HfSbSe4 [C2/m] by TASK → density of states within about 0.4 eV of the Fermi level 0.259 states/eV per atom
CuCo2Te4 [I4_1/amd] by OFR2 → density of states within about 0.4 eV of the Fermi level 0.398 states/eV per atom